First-principles data

MgHgO$_{2}$ in P3m1 | PBEsol | energy of formation -1.42 eV per atom